Simulation summary

Compound, Case, Method, Remark, Largest void radius at 36% strain (measured to the nearest nucleus) [angstrom], Largest lateral relative displacement of neighbouring atom pairs at 36% strain [angstrom]
the (11-21)[1-100] symmetric tilt grain boundary in hcp Ti, "pulled along its normal at 0 K with the lateral lattice held, 36-site bicrystal 5.1 Å across at its narrowest with boundaries 13 Å apart, 520 eV cutoff, strain counted from the clean bicrystal's length", r²SCAN, a lower structure of the boundary may exist; the cell's two boundaries interact; not fully relaxed, 3.4, 1.5